Relaxed structures from a DFT study of CH3CHOH adsorbed on Ir(111) precovered with 2.5 Me-amd per nm²

They can include metastable forms and reference structures, such as a clean host or a free molecule. Learned potentials proposed many of the starting structures, and made any amorphous part.

A slab (C18H41Ir150N8O), relaxed in rev-vdW-DF2 with the first 100 atoms held:
218
Lattice="13.643 0 0 -6.8215 11.8152 0 0 0 30" pbc="T T F"
Ir 1.364 0.788 6
Ir 4.093 0.788 6
Ir 6.821 0.788 6
Ir 9.55 0.788 6
Ir 12.279 0.788 6
Ir 0 3.151 6
Ir 2.729 3.151 6
Ir 5.457 3.151 6
Ir 8.186 3.151 6
Ir 10.914 3.151 6
Ir -1.364 5.514 6
Ir 1.364 5.514 6
Ir 4.093 5.514 6
Ir 6.822 5.514 6
Ir 9.55 5.514 6
Ir -2.729 7.877 6
Ir 0 7.877 6
Ir 2.729 7.877 6
Ir 5.457 7.877 6
Ir 8.186 7.877 6
Ir -4.093 10.24 6
Ir -1.364 10.24 6
Ir 1.364 10.24 6
Ir 4.093 10.24 6
Ir 6.822 10.24 6
Ir 0 0 8.228
Ir 2.729 0 8.228
Ir 5.457 0 8.228
Ir 8.186 0 8.228
Ir 10.914 0 8.228
Ir -1.364 2.363 8.228
Ir 1.364 2.363 8.228
Ir 4.093 2.363 8.228
Ir 6.822 2.363 8.228
Ir 9.55 2.363 8.228
Ir -2.729 4.726 8.228
Ir 0 4.726 8.228
Ir 2.729 4.726 8.228
Ir 5.457 4.726 8.228
Ir 8.186 4.726 8.228
Ir -4.093 7.089 8.228
Ir -1.364 7.089 8.228
Ir 1.364 7.089 8.228
Ir 4.093 7.089 8.228
Ir 6.821 7.089 8.228
Ir -5.457 9.452 8.228
Ir -2.729 9.452 8.228
Ir 0 9.452 8.228
Ir 2.729 9.452 8.228
Ir 5.457 9.452 8.228
Ir 0 1.575 10.456
Ir 2.729 1.575 10.456
Ir 5.457 1.575 10.456
Ir 8.186 1.575 10.456
Ir 10.914 1.575 10.456
Ir -1.364 3.938 10.456
Ir 1.364 3.938 10.456
Ir 4.093 3.938 10.456
Ir 6.822 3.938 10.456
Ir 9.55 3.938 10.456
Ir -2.729 6.301 10.456
Ir 0 6.301 10.456
Ir 2.729 6.301 10.456
Ir 5.457 6.301 10.456
Ir 8.186 6.301 10.456
Ir -4.093 8.665 10.456
Ir -1.364 8.665 10.456
Ir 1.364 8.665 10.456
Ir 4.093 8.665 10.456
Ir 6.821 8.665 10.456
Ir -5.457 11.027 10.456
Ir -2.729 11.027 10.456
Ir 0 11.027 10.456
Ir 2.729 11.027 10.456
Ir 5.457 11.027 10.456
Ir 1.364 0.788 12.684
Ir 4.093 0.788 12.684
Ir 6.821 0.788 12.684
Ir 9.55 0.788 12.684
Ir 12.279 0.788 12.684
Ir 0 3.151 12.684
Ir 2.729 3.151 12.684
Ir 5.457 3.151 12.684
Ir 8.186 3.151 12.684
Ir 10.914 3.151 12.684
Ir -1.364 5.514 12.684
Ir 1.364 5.514 12.684
Ir 4.093 5.514 12.684
Ir 6.822 5.514 12.684
Ir 9.55 5.514 12.684
Ir -2.729 7.877 12.684
Ir 0 7.877 12.684
Ir 2.729 7.877 12.684
Ir 5.457 7.877 12.684
Ir 8.186 7.877 12.684
Ir -4.093 10.24 12.684
Ir -1.364 10.24 12.684
Ir 1.364 10.24 12.684
Ir 4.093 10.24 12.684
Ir 6.822 10.24 12.684
Ir 5.458 0.002 14.912
Ir 10.918 0.001 14.909
Ir 4.111 2.349 14.907
Ir 6.813 2.349 14.912
Ir -1.357 2.382 14.91
Ir 1.365 2.381 14.912
Ir 9.55 2.369 14.885
Ir -2.711 4.723 14.912
Ir 2.725 4.726 14.91
Ir 5.462 4.722 14.874
Ir 8.189 4.737 14.888
Ir -1.354 7.08 14.912
Ir 4.072 7.083 14.913
Ir 6.827 7.086 14.89
Ir 9.537 7.082 14.893
Ir 0.002 9.448 14.879
Ir 8.183 9.45 14.888
Ir -2.726 9.467 14.904
Ir 2.731 9.466 14.907
Ir 5.46 9.468 14.93
Ir -4.076 11.804 14.909
Ir 1.38 11.81 14.918
Ir 6.805 11.811 14.915
Ir 0.018 4.716 14.969
Ir 1.362 7.062 14.952
Ir 2.712 1.567 17.042
Ir 4.142 3.932 17.041
Ir -2.776 6.33 17.045
Ir 5.457 6.281 17.047
Ir 0.002 1.567 17.059
Ir 8.205 1.591 17.061
Ir 10.898 1.609 17.052
Ir 9.53 3.942 17.065
Ir 6.837 3.957 17.058
Ir 4.097 8.642 17.051
Ir -4.104 8.665 17.057
Ir -1.366 8.683 17.051
Ir 1.358 8.683 17.057
Ir 6.818 8.658 17.071
Ir -5.454 11.028 17.061
Ir 0.019 11.003 17.052
Ir 5.456 1.576 17.192
Ir 1.418 3.92 17.195
Ir -1.39 3.956 17.193
Ir -0.07 6.326 17.197
Ir 2.743 6.299 17.189
Ir -2.726 11.043 17.212
Ir 2.73 11.028 17.197
Ir 5.449 11.028 17.205
Ir 8.165 6.321 17.255
N 5.38 1.439 19.249
N 1.756 3.987 19.238
N -1.385 4.137 19.247
N 2.791 6.088 19.236
N -0.348 6.237 19.245
C 7.913 6.553 19.344
H 8.22 8.49 19.324
N 2.909 11.022 19.252
N 5.252 11.06 19.261
N -2.58 11.207 19.268
H 6.753 3.006 19.413
H 0.844 10.713 19.411
H 7.331 10.905 19.387
H 11.737 2.125 19.451
H 0.589 2.273 19.455
H 0.805 7.967 19.451
H 3.348 8.089 19.471
H -3.172 9.219 19.462
H 7.042 5.938 19.622
O 7.513 7.9 19.677
C 4.744 0.46 19.901
C 2.436 4.958 19.86
C -0.993 5.25 19.879
H -3.625 6.714 19.874
C 4.078 11.101 19.901
C 5.977 2.523 20.027
C 1.385 2.8 20.001
C 11.655 3.058 20.029
H 9.339 5.075 19.998
C 3.459 7.134 20.01
C 0.049 7.409 20.022
C 1.68 11.051 20.044
H 2.232 2.09 20.087
H 4.545 6.944 20.107
C -3.121 10.124 20.085
C 6.475 11.038 20.066
H 10.578 3.232 20.211
C 9.122 6.141 20.167
H -0.803 8.096 20.189
H 5.234 3.3 20.286
H 8.261 0.262 20.381
H -4.144 10.344 20.446
H 13.456 0.178 20.601
H 6.479 10.2 20.783
H 6.46 2.154 20.947
H 1.735 10.381 20.92
H -1.474 2.909 20.994
H 1.007 3.048 21.008
H 0.489 7.132 20.995
H 3.015 7.254 21.013
H -2.478 9.902 20.954
H 8.923 6.309 21.244
C 2.852 4.771 21.306
C 4.564 0.568 21.402
C -1.306 5.412 21.353
C 4.055 11.242 21.409
H 3.826 5.241 21.487
H 2.94 3.71 21.559
H -2.176 4.816 21.642
H -1.534 6.459 21.587
H 3.631 0.086 21.718
H 10.067 0.098 21.722
H 4.525 1.615 21.719
H 4.995 11.646 21.793
H 5.391 0.084 21.948
H 3.886 10.267 21.895
H -0.456 5.104 21.985
H 2.13 5.225 22.005

A slab (C18H41Ir150N8O), relaxed in rev-vdW-DF2 with the first 100 atoms held:
218
Lattice="13.643 0 0 -6.8215 11.8152 0 0 0 30" pbc="T T F"
Ir 1.364 0.788 6
Ir 4.093 0.788 6
Ir 6.821 0.788 6
Ir 9.55 0.788 6
Ir 12.279 0.788 6
Ir 0 3.151 6
Ir 2.729 3.151 6
Ir 5.457 3.151 6
Ir 8.186 3.151 6
Ir 10.914 3.151 6
Ir -1.364 5.514 6
Ir 1.364 5.514 6
Ir 4.093 5.514 6
Ir 6.822 5.514 6
Ir 9.55 5.514 6
Ir -2.729 7.877 6
Ir 0 7.877 6
Ir 2.729 7.877 6
Ir 5.457 7.877 6
Ir 8.186 7.877 6
Ir -4.093 10.24 6
Ir -1.364 10.24 6
Ir 1.364 10.24 6
Ir 4.093 10.24 6
Ir 6.822 10.24 6
Ir 0 0 8.228
Ir 2.729 0 8.228
Ir 5.457 0 8.228
Ir 8.186 0 8.228
Ir 10.914 0 8.228
Ir -1.364 2.363 8.228
Ir 1.364 2.363 8.228
Ir 4.093 2.363 8.228
Ir 6.822 2.363 8.228
Ir 9.55 2.363 8.228
Ir -2.729 4.726 8.228
Ir 0 4.726 8.228
Ir 2.729 4.726 8.228
Ir 5.457 4.726 8.228
Ir 8.186 4.726 8.228
Ir -4.093 7.089 8.228
Ir -1.364 7.089 8.228
Ir 1.364 7.089 8.228
Ir 4.093 7.089 8.228
Ir 6.821 7.089 8.228
Ir -5.457 9.452 8.228
Ir -2.729 9.452 8.228
Ir 0 9.452 8.228
Ir 2.729 9.452 8.228
Ir 5.457 9.452 8.228
Ir 0 1.575 10.456
Ir 2.729 1.575 10.456
Ir 5.457 1.575 10.456
Ir 8.186 1.575 10.456
Ir 10.914 1.575 10.456
Ir -1.364 3.938 10.456
Ir 1.364 3.938 10.456
Ir 4.093 3.938 10.456
Ir 6.822 3.938 10.456
Ir 9.55 3.938 10.456
Ir -2.729 6.301 10.456
Ir 0 6.301 10.456
Ir 2.729 6.301 10.456
Ir 5.457 6.301 10.456
Ir 8.186 6.301 10.456
Ir -4.093 8.665 10.456
Ir -1.364 8.665 10.456
Ir 1.364 8.665 10.456
Ir 4.093 8.665 10.456
Ir 6.821 8.665 10.456
Ir -5.457 11.027 10.456
Ir -2.729 11.027 10.456
Ir 0 11.027 10.456
Ir 2.729 11.027 10.456
Ir 5.457 11.027 10.456
Ir 1.364 0.788 12.684
Ir 4.093 0.788 12.684
Ir 6.821 0.788 12.684
Ir 9.55 0.788 12.684
Ir 12.279 0.788 12.684
Ir 0 3.151 12.684
Ir 2.729 3.151 12.684
Ir 5.457 3.151 12.684
Ir 8.186 3.151 12.684
Ir 10.914 3.151 12.684
Ir -1.364 5.514 12.684
Ir 1.364 5.514 12.684
Ir 4.093 5.514 12.684
Ir 6.822 5.514 12.684
Ir 9.55 5.514 12.684
Ir -2.729 7.877 12.684
Ir 0 7.877 12.684
Ir 2.729 7.877 12.684
Ir 5.457 7.877 12.684
Ir 8.186 7.877 12.684
Ir -4.093 10.24 12.684
Ir -1.364 10.24 12.684
Ir 1.364 10.24 12.684
Ir 4.093 10.24 12.684
Ir 6.822 10.24 12.684
Ir -1.362 2.363 14.879
Ir 1.368 2.38 14.916
Ir 4.099 2.359 14.881
Ir 6.829 2.377 14.908
Ir 9.55 2.382 14.911
Ir 0.014 4.719 14.909
Ir 2.731 4.727 14.905
Ir 5.478 4.715 14.908
Ir 8.184 4.737 14.947
Ir 10.892 4.724 14.912
Ir -1.371 7.105 14.916
Ir 1.382 7.077 14.909
Ir 4.08 7.077 14.911
Ir 6.823 7.082 14.892
Ir 9.54 7.08 14.902
Ir -0.016 9.438 14.909
Ir 8.18 9.448 14.893
Ir -2.725 9.452 14.902
Ir 2.732 9.468 14.904
Ir 5.47 9.464 14.943
Ir -4.078 11.805 14.913
Ir -1.376 11.805 14.906
Ir 1.381 11.806 14.907
Ir 4.093 11.814 14.908
Ir 6.811 11.808 14.916
Ir 8.184 1.542 17.046
Ir 4.108 3.91 17.046
Ir -0.03 6.305 17.047
Ir 5.438 6.286 17.048
Ir -4.097 8.678 17.041
Ir 1.365 8.66 17.046
Ir 0.017 11.045 17.044
Ir -0.008 1.58 17.06
Ir 2.734 1.581 17.06
Ir 5.455 1.576 17.064
Ir 10.931 1.608 17.051
Ir -1.365 3.942 17.056
Ir -2.731 6.301 17.069
Ir 4.087 8.636 17.051
Ir 6.805 8.664 17.095
Ir -5.445 11.04 17.063
Ir 1.359 3.943 17.204
Ir 6.826 3.925 17.193
Ir 9.544 3.927 17.198
Ir 2.717 6.3 17.195
Ir 8.187 6.384 17.227
Ir -1.361 8.671 17.194
Ir -2.721 11.036 17.207
Ir 2.727 11.018 17.19
Ir 5.442 11.042 17.205
N 9.351 3.732 19.248
N 7.012 3.8 19.246
C 7.883 6.894 19.244
N 2.895 10.98 19.248
N 1.465 4.128 19.26
N 2.662 6.141 19.251
O 7.222 8.23 19.308
N -1.418 8.828 19.253
H 7.96 8.886 19.317
N -2.593 10.857 19.266
N 5.234 11.111 19.261
H 3.484 0.986 19.431
H 0.082 2.577 19.44
H -0.05 7.252 19.392
H 3.347 8.109 19.421
H 0.873 10.464 19.382
H -6.328 11.114 19.413
H -2.252 4.087 19.51
H 5.003 4.312 19.484
H 7.107 6.217 19.63
H -3.844 7.712 19.822
C 8.175 3.58 19.87
C 2.148 5.088 19.896
C -2.051 9.812 19.904
C 4.056 11.11 19.899
C 10.578 3.542 20.017
C 5.784 3.77 20.039
C 3.3 7.197 20.037
C -0.761 7.785 20.041
C 1.665 10.866 20.032
C 3.658 0.115 20.079
H 10.877 2.476 20.05
C 0.822 3.094 20.068
C 6.442 11.226 20.074
H 5.416 2.738 20.193
H 9.61 5.984 20.162
C 9.083 6.947 20.169
H 4.341 6.938 20.311
H 8.139 0.036 20.396
H 1.546 2.333 20.417
H -1.485 7.037 20.418
H 13.351 0.407 20.547
H -4.139 11.644 20.516
H 4.339 0.423 20.892
H 0.295 3.521 20.94
H 2.727 7.434 20.95
H -0.193 8.205 20.889
H 1.782 10.176 20.887
H 6.487 10.447 20.855
H 10.491 3.933 21.044
H 5.917 4.262 21.018
H 8.771 7.185 21.205
C 8.16 3.114 21.312
C 2.36 4.966 21.392
C -2.165 9.737 21.413
C 4.05 11.267 21.405
H 9.004 2.443 21.508
H 7.238 2.564 21.531
H 11.655 0.147 21.728
H 2.404 3.914 21.694
H 3.3 5.442 21.692
H -2.168 8.698 21.758
H -3.092 10.206 21.761
H 3.091 11.652 21.766
H -1.324 10.255 21.906
H 4.24 10.303 21.906
H 8.228 3.957 22.021
H 1.544 5.444 21.96

A slab (C18H41Ir150N8O), relaxed in rev-vdW-DF2 with the first 100 atoms held:
218
Lattice="13.643 0 0 -6.8215 11.8152 0 0 0 30" pbc="T T F"
Ir 1.364 0.788 6
Ir 4.093 0.788 6
Ir 6.821 0.788 6
Ir 9.55 0.788 6
Ir 12.279 0.788 6
Ir 0 3.151 6
Ir 2.729 3.151 6
Ir 5.457 3.151 6
Ir 8.186 3.151 6
Ir 10.914 3.151 6
Ir -1.364 5.514 6
Ir 1.364 5.514 6
Ir 4.093 5.514 6
Ir 6.822 5.514 6
Ir 9.55 5.514 6
Ir -2.729 7.877 6
Ir 0 7.877 6
Ir 2.729 7.877 6
Ir 5.457 7.877 6
Ir 8.186 7.877 6
Ir -4.093 10.24 6
Ir -1.364 10.24 6
Ir 1.364 10.24 6
Ir 4.093 10.24 6
Ir 6.822 10.24 6
Ir 0 0 8.228
Ir 2.729 0 8.228
Ir 5.457 0 8.228
Ir 8.186 0 8.228
Ir 10.914 0 8.228
Ir -1.364 2.363 8.228
Ir 1.364 2.363 8.228
Ir 4.093 2.363 8.228
Ir 6.822 2.363 8.228
Ir 9.55 2.363 8.228
Ir -2.729 4.726 8.228
Ir 0 4.726 8.228
Ir 2.729 4.726 8.228
Ir 5.457 4.726 8.228
Ir 8.186 4.726 8.228
Ir -4.093 7.089 8.228
Ir -1.364 7.089 8.228
Ir 1.364 7.089 8.228
Ir 4.093 7.089 8.228
Ir 6.821 7.089 8.228
Ir -5.457 9.452 8.228
Ir -2.729 9.452 8.228
Ir 0 9.452 8.228
Ir 2.729 9.452 8.228
Ir 5.457 9.452 8.228
Ir 0 1.575 10.456
Ir 2.729 1.575 10.456
Ir 5.457 1.575 10.456
Ir 8.186 1.575 10.456
Ir 10.914 1.575 10.456
Ir -1.364 3.938 10.456
Ir 1.364 3.938 10.456
Ir 4.093 3.938 10.456
Ir 6.822 3.938 10.456
Ir 9.55 3.938 10.456
Ir -2.729 6.301 10.456
Ir 0 6.301 10.456
Ir 2.729 6.301 10.456
Ir 5.457 6.301 10.456
Ir 8.186 6.301 10.456
Ir -4.093 8.665 10.456
Ir -1.364 8.665 10.456
Ir 1.364 8.665 10.456
Ir 4.093 8.665 10.456
Ir 6.821 8.665 10.456
Ir -5.457 11.027 10.456
Ir -2.729 11.027 10.456
Ir 0 11.027 10.456
Ir 2.729 11.027 10.456
Ir 5.457 11.027 10.456
Ir 1.364 0.788 12.684
Ir 4.093 0.788 12.684
Ir 6.821 0.788 12.684
Ir 9.55 0.788 12.684
Ir 12.279 0.788 12.684
Ir 0 3.151 12.684
Ir 2.729 3.151 12.684
Ir 5.457 3.151 12.684
Ir 8.186 3.151 12.684
Ir 10.914 3.151 12.684
Ir -1.364 5.514 12.684
Ir 1.364 5.514 12.684
Ir 4.093 5.514 12.684
Ir 6.822 5.514 12.684
Ir 9.55 5.514 12.684
Ir -2.729 7.877 12.684
Ir 0 7.877 12.684
Ir 2.729 7.877 12.684
Ir 5.457 7.877 12.684
Ir 8.186 7.877 12.684
Ir -4.093 10.24 12.684
Ir -1.364 10.24 12.684
Ir 1.364 10.24 12.684
Ir 4.093 10.24 12.684
Ir 6.822 10.24 12.684
Ir 2.725 0.015 14.908
Ir 1.365 2.36 14.914
Ir 4.075 2.351 14.911
Ir 6.82 2.365 14.878
Ir 9.552 2.373 14.895
Ir 12.276 2.363 14.884
Ir 0.009 4.716 14.922
Ir 2.715 4.717 14.912
Ir 8.201 4.719 14.891
Ir 10.912 4.719 14.892
Ir 5.454 4.75 14.915
Ir -4.088 7.086 14.877
Ir -1.36 7.105 14.921
Ir 1.369 7.087 14.879
Ir 6.82 7.087 14.921
Ir -2.711 9.446 14.908
Ir 2.744 9.444 14.908
Ir 8.171 9.442 14.912
Ir 0.003 9.456 14.905
Ir -1.347 11.806 14.914
Ir 1.354 11.805 14.904
Ir 4.108 11.803 14.909
Ir 6.81 11.8 14.91
Ir 4.119 7.101 14.956
Ir 5.475 9.44 14.966
Ir 8.244 6.273 17.048
Ir 1.367 8.636 17.046
Ir -4.079 8.653 17.049
Ir -2.759 11.028 17.047
Ir 2.699 11.055 17.038
Ir -0.031 1.57 17.052
Ir 5.468 1.591 17.061
Ir 8.173 1.593 17.052
Ir 10.912 1.588 17.06
Ir -1.384 3.924 17.066
Ir 4.117 3.94 17.051
Ir 6.83 3.924 17.051
Ir -2.731 6.281 17.061
Ir 0.006 6.309 17.064
Ir 2.705 6.294 17.062
Ir -5.448 11.029 17.057
Ir 2.73 1.585 17.195
Ir 1.362 3.934 17.203
Ir 5.467 6.29 17.187
Ir 6.873 8.624 17.198
Ir -1.367 8.673 17.206
Ir 4.044 8.708 17.192
Ir -0.014 11.035 17.195
Ir 5.431 11.043 17.195
Ir 9.551 3.934 17.298
N 2.668 1.74 19.249
N 5.685 6.359 19.23
N 6.975 8.313 19.236
N 3.969 8.998 19.241
N -0.019 10.853 19.249
N 5.254 10.955 19.245
H 7.614 3.071 19.297
N 1.474 3.756 19.262
N -1.28 8.882 19.257
H 7.719 0.907 19.388
C 9.456 3.71 19.423
H 0.122 5.337 19.423
H 3.068 7.127 19.441
H -2.704 7.377 19.431
H -3.37 11.623 19.418
H -0.14 0.652 19.468
H 4.23 4.88 19.473
H -5.81 10.201 19.473
H 9.951 2.728 19.571
C 2.148 2.79 19.898
O 8.119 3.644 19.923
C 6.497 7.224 19.852
C -0.584 9.829 19.896
C 4.481 10.061 19.872
C 7.495 0.053 20.04
C 12.653 0.233 20.028
C 3.36 0.717 20.032
H -2.424 4.836 19.953
C 5.093 5.284 20.026
C 3.146 8.065 20.008
C 7.795 9.241 20.009
C 0.817 4.782 20.07
H 9.686 5.75 20.078
C -1.959 7.874 20.063
H 2.114 8.446 20.142
H -4.804 8.883 20.1
H 11.927 1.054 20.182
H 5.809 4.46 20.189
C 10.16 4.77 20.239
H 4.386 1.034 20.302
H -1.261 7.096 20.426
H 1.641 11.501 20.428
H 1.538 5.513 20.484
H 6.879 0.421 20.879
H 2.803 0.454 20.948
H 0.233 4.34 20.895
H -2.483 8.317 20.928
H 4.733 5.651 21.003
H 3.586 7.835 20.993
H 7.381 9.421 21.015
H 6.205 11.701 21.006
H 10.087 4.52 21.315
C 6.906 6.926 21.279
C 4.16 10.284 21.337
C 2.355 2.893 21.394
H 7.014 5.843 21.414
C -0.432 9.728 21.4
H 7.871 7.385 21.516
H 3.205 9.825 21.61
H 4.091 11.355 21.559
H 3.351 2.526 21.671
H 2.273 3.928 21.738
H -0.386 8.681 21.719
H 0.48 10.226 21.743
H 1.613 2.293 21.948
H -1.284 10.199 21.921
H 6.166 7.293 22.009
H 4.938 9.855 21.993

A slab (C18H41Ir150N8O), relaxed in rev-vdW-DF2 with the first 100 atoms held:
218
Lattice="13.643 0 0 -6.8215 11.8152 0 0 0 30" pbc="T T F"
Ir 1.364 0.788 6
Ir 4.093 0.788 6
Ir 6.821 0.788 6
Ir 9.55 0.788 6
Ir 12.279 0.788 6
Ir 0 3.151 6
Ir 2.729 3.151 6
Ir 5.457 3.151 6
Ir 8.186 3.151 6
Ir 10.914 3.151 6
Ir -1.364 5.514 6
Ir 1.364 5.514 6
Ir 4.093 5.514 6
Ir 6.822 5.514 6
Ir 9.55 5.514 6
Ir -2.729 7.877 6
Ir 0 7.877 6
Ir 2.729 7.877 6
Ir 5.457 7.877 6
Ir 8.186 7.877 6
Ir -4.093 10.24 6
Ir -1.364 10.24 6
Ir 1.364 10.24 6
Ir 4.093 10.24 6
Ir 6.822 10.24 6
Ir 0 0 8.228
Ir 2.729 0 8.228
Ir 5.457 0 8.228
Ir 8.186 0 8.228
Ir 10.914 0 8.228
Ir -1.364 2.363 8.228
Ir 1.364 2.363 8.228
Ir 4.093 2.363 8.228
Ir 6.822 2.363 8.228
Ir 9.55 2.363 8.228
Ir -2.729 4.726 8.228
Ir 0 4.726 8.228
Ir 2.729 4.726 8.228
Ir 5.457 4.726 8.228
Ir 8.186 4.726 8.228
Ir -4.093 7.089 8.228
Ir -1.364 7.089 8.228
Ir 1.364 7.089 8.228
Ir 4.093 7.089 8.228
Ir 6.821 7.089 8.228
Ir -5.457 9.452 8.228
Ir -2.729 9.452 8.228
Ir 0 9.452 8.228
Ir 2.729 9.452 8.228
Ir 5.457 9.452 8.228
Ir 0 1.575 10.456
Ir 2.729 1.575 10.456
Ir 5.457 1.575 10.456
Ir 8.186 1.575 10.456
Ir 10.914 1.575 10.456
Ir -1.364 3.938 10.456
Ir 1.364 3.938 10.456
Ir 4.093 3.938 10.456
Ir 6.822 3.938 10.456
Ir 9.55 3.938 10.456
Ir -2.729 6.301 10.456
Ir 0 6.301 10.456
Ir 2.729 6.301 10.456
Ir 5.457 6.301 10.456
Ir 8.186 6.301 10.456
Ir -4.093 8.665 10.456
Ir -1.364 8.665 10.456
Ir 1.364 8.665 10.456
Ir 4.093 8.665 10.456
Ir 6.821 8.665 10.456
Ir -5.457 11.027 10.456
Ir -2.729 11.027 10.456
Ir 0 11.027 10.456
Ir 2.729 11.027 10.456
Ir 5.457 11.027 10.456
Ir 1.364 0.788 12.684
Ir 4.093 0.788 12.684
Ir 6.821 0.788 12.684
Ir 9.55 0.788 12.684
Ir 12.279 0.788 12.684
Ir 0 3.151 12.684
Ir 2.729 3.151 12.684
Ir 5.457 3.151 12.684
Ir 8.186 3.151 12.684
Ir 10.914 3.151 12.684
Ir -1.364 5.514 12.684
Ir 1.364 5.514 12.684
Ir 4.093 5.514 12.684
Ir 6.822 5.514 12.684
Ir 9.55 5.514 12.684
Ir -2.729 7.877 12.684
Ir 0 7.877 12.684
Ir 2.729 7.877 12.684
Ir 5.457 7.877 12.684
Ir 8.186 7.877 12.684
Ir -4.093 10.24 12.684
Ir -1.364 10.24 12.684
Ir 1.364 10.24 12.684
Ir 4.093 10.24 12.684
Ir 6.822 10.24 12.684
Ir 0.004 0.001 14.91
Ir 5.46 -0.001 14.906
Ir -1.348 2.351 14.911
Ir 1.348 2.353 14.912
Ir 4.093 2.364 14.876
Ir 6.827 2.378 14.908
Ir 9.549 2.379 14.907
Ir -0.001 4.745 14.913
Ir 2.729 4.747 14.909
Ir 5.48 4.716 14.912
Ir 8.186 4.737 14.948
Ir 10.892 4.716 14.915
Ir -1.354 7.08 14.918
Ir 1.362 7.088 14.906
Ir 4.081 7.078 14.913
Ir 6.824 7.082 14.893
Ir 9.541 7.082 14.897
Ir 2.733 9.448 14.874
Ir 8.184 9.443 14.894
Ir -2.722 9.47 14.902
Ir -0.001 9.467 14.911
Ir 5.476 9.464 14.946
Ir -4.077 11.809 14.912
Ir 1.346 11.808 14.904
Ir 4.111 11.805 14.907
Ir 8.186 1.537 17.045
Ir 10.888 1.577 17.046
Ir 5.444 6.294 17.045
Ir 1.378 8.693 17.047
Ir 2.744 1.589 17.061
Ir 5.442 1.604 17.051
Ir -1.366 3.945 17.05
Ir 1.374 3.915 17.054
Ir 4.084 3.926 17.056
Ir -2.738 6.3 17.062
Ir -1.374 8.64 17.054
Ir -4.064 8.679 17.054
Ir 4.075 8.665 17.059
Ir 6.806 8.663 17.096
Ir -5.433 11.017 17.051
Ir 2.726 11.022 17.05
Ir -0.006 1.58 17.194
Ir 6.822 3.926 17.196
Ir 9.54 3.921 17.195
Ir 0.002 6.3 17.193
Ir 2.719 6.303 17.199
Ir 8.192 6.385 17.238
Ir -2.716 11.033 17.195
Ir -0.002 11.014 17.197
Ir 5.444 11.052 17.203
N -0.079 1.437 19.249
N 9.357 3.694 19.245
N 0.198 6.383 19.248
N 7.015 3.726 19.252
N 2.538 6.392 19.255
C 7.874 6.888 19.253
O 7.242 8.24 19.311
H 7.992 8.882 19.297
N -0.19 10.993 19.254
N -2.531 11.084 19.255
N 5.547 11.236 19.259
H 0.573 3.417 19.414
H -2.213 3.862 19.446
H 4.945 3.937 19.446
H -1.861 6.128 19.423
H 4.609 6.184 19.413
H 4.157 9.69 19.423
H 1.821 10.464 19.413
H -4.61 10.976 19.409
H 7.078 6.227 19.627
C 13.037 0.391 19.896
C 8.185 3.522 19.87
C 1.367 6.511 19.888
H -3.841 7.653 19.878
C -1.356 11.121 19.896
C 0.519 2.512 20.039
C 10.581 3.438 20.003
C 5.788 3.539 20.026
C -1.027 6.508 20.029
C 1.034 10.896 20.046
H 10.777 2.353 20.104
C 3.761 6.471 20.052
C 4.841 10.248 20.079
C -3.746 11.202 20.054
H 5.572 2.466 20.2
H 9.541 5.93 20.222
C 9.052 6.912 20.206
H 1.555 2.272 20.346
H -1.258 7.567 20.258
H 8.212 0.077 20.375
H 2.931 0.419 20.428
H 3.961 7.499 20.405
H 5.532 9.516 20.529
H -0.081 2.751 20.934
H 3.731 5.787 20.917
H 0.909 10.241 20.925
H -3.752 10.502 20.909
H 4.241 10.731 20.871
H 10.555 3.903 21.004
H 5.827 4.071 20.993
H -0.987 5.928 20.967
H 8.719 7.166 21.232
C 8.2 3.066 21.314
C 13.209 0.293 21.398
C 1.352 6.819 21.371
C -1.356 11.325 21.397
H 9.007 2.341 21.479
H 7.258 2.585 21.594
H 0.513 7.481 21.619
H 4.659 0.19 21.697
H 0.505 0.76 21.715
H 2.274 7.316 21.685
H 6.404 11.061 21.721
H -0.41 11.756 21.741
H 12.386 0.794 21.936
H -1.51 10.374 21.935
H 8.367 3.911 22.003
H 1.241 5.902 21.973
